Simulation summary

compound, space group, functional, heat of formation [eV/atom]
La2Ni9Sb, "Cmmm, orthorhombic", r2SCAN, -0.30
FrSrAs, "P4/nmm, tetragonal", r²SCAN+rVV10, -0.99
Ca6EuO(PO4)4, "R-3m, rhombohedral", r2SCAN, -3.14
V(SO4)2Cl, "C2/m, monoclinic", r²SCAN+rVV10, -1.46
Ca2MnGa3, "Cmcm, orthorhombic", r2SCAN, -0.44
antiperovskite Nd3SnN, -, r²SCAN+rVV10, -1.15
Mg2RhPt3Si4, P-4m2, r2SCAN, -0.71
SrCu6P2, P4/mmm, r2SCAN, -0.36
SrAlPuO6, P-31c, r²SCAN+U, -2.81
LiMgWF6, P-31c, r²SCAN+U, -3.06
WCrAl, "Pnma, orthorhombic", r2SCAN, -0.03
Ni9Pt2Sb, "P4/mmm, tetragonal", r2SCAN, -0.07
BaCo2S3, Cmcm, r2SCAN, -1.09
Y2CoNi3Ga4, "P-4m2, tetragonal", r2SCAN, -0.55
SrPH, "R3m, rhombohedral", r2SCAN, -0.90
SrMg4Ir, "Pmma, orthorhombic", r2SCAN, -0.26